{"compound": "gas-phase ligand exchange Ni(CH2CHCH2)Cp + Al(CH3)2Cl → NiCpCl + Al(CH2CHCH2)(CH3)2", "method": "ωB97M-V//ωB97X-D3(BJ)", "remark": "not checked against measurements; spin-contaminated", "H(TS) − ΣH(isolated starting reactants) at 298 K for step 1 of 2 on the singlet path [kJ mol⁻¹]": 12.6}
{"compound": "gas-phase ligand exchange Ir(EtCp)(chd) + Al(CH3)3 → Ir(CH3)(chd) + Al(EtCp)(CH3)2", "system": "chd: 1,3-cyclohexadiene", "method": "PW6B95-D3(BJ)//ωB97X-D3(BJ)", "remark": "not checked against measurements", "H(TS) − ΣH(isolated starting reactants) at 298 K for step 1 of 2 on the singlet path [kJ mol⁻¹]": 75.7}
{"compound": "the gas-phase ligand exchange Nb((CH3)3CN)(N(CH3)2)3 + AlH3 → NbH((CH3)3CN)(N(CH3)2)2 + AlH2(N(CH3)2)", "method": "r²SCAN-D4//ωB97X-D3(BJ)", "remark": "not checked against measurements", "H(TS) − ΣH(isolated starting reactants) at 298 K for step 2 of 2 on the singlet path [kJ mol⁻¹]": -119.5}
{"compound": "gas-phase reaction Ru(C2H5)Cp(CO)2 + HOSiH2OSiH2OH → Ru(OSiH2OSiH2OH)Cp(CO)2 + C2H6", "system": "second reactant: a molecular model of a pair of neighbouring silanols; surface modeled: silica", "method": "PBE0-D3(BJ)//ωB97X-D3(BJ)", "remark": "not checked against measurements; a proton relay through the neighboring OH wasn't searched, and can be far lower; a lower saddle may exist", "H(TS) − ΣH(isolated starting reactants) at 298 K for step 1 of 2 on the singlet path [kJ mol⁻¹]": 111.0}
{"compound": "the gas-phase oxidative addition Ni(PF3)3 + SiH4 → NiH(SiH3)(PF3)3", "method": "r²SCAN-D4//ωB97X-D3(BJ)", "remark": "the same calculation in ωB97M-V missed its lab check on activation energies; part of the path wasn't followed, so the barrier may be higher", "transition-state enthalpy at 298 K (relative to the separated reactants, triplet path) [kJ/mol]": 157.3}
{"compound": "vapor-phase SiH2 insertion into a bond of MoOCl3 producing MoO(SiH2Cl)Cl2", "method": "ωB97M-V//ωB97X-D3(BJ)", "remark": "this method missed its lab check on activation energies", "transition-state enthalpy at 298 K (relative to the separated reactants, doublet path, step 2 of 2) [kJ/mol]": -219.1}
{"compound": "gas-phase ligand exchange Ni(CH2CHCH2)Cp + Al(CH3)3 → Ni(CH3)Cp + Al(CH2CHCH2)(CH3)2", "method": "r²SCAN-D4//ωB97X-D3(BJ)", "remark": "not checked against measurements; spin-contaminated", "H(TS) − ΣH(isolated starting reactants) at 298 K for step 1 of 2 on the singlet path [kJ mol⁻¹]": 44.1}
{"compound": "gas-phase reaction MoO2Br2 + Si(OCH3)(OSiH3)3 → MoO2(CH3O)Br + SiBr(OSiH3)3", "system": "second reactant: a molecular model of a methoxy group; surface modeled: silica", "method": "ωB97M-V//ωB97X-D3(BJ)", "remark": "not checked against measurements; part of the path wasn't followed, so the barrier may be higher", "H(TS) − ΣH(isolated reactants) at 298 K for the singlet path [kJ mol⁻¹]": 62.7}